DFT results

Calculations on a (10-11)-oriented slab of NiFe4 (film thickness ~8 Å, {733}-oriented with respect to the parent cubic axes, Ru in place of the outermost Fe) with DFT-PBEsol yield an electronic density of states near the Fermi level (within about 0.2 eV) of 1.220 states/eV per atom, a DOS spin polarization near E_F of -22.49 % and a largest single-site spin moment (m_max) of 2.719 Bohr magnetons. Calculations on the (100) face of AlCoTi (space group I4mm) (film 5.6 angstroms in thickness) with HISS yield an electronic density of states near the Fermi level (within about 0.2 eV) of 0.344 states/eV per atom, a DOS spin polarization near E_F of 31.94 % and a largest single-site spin moment (m_max) of 1.795 Bohr magnetons.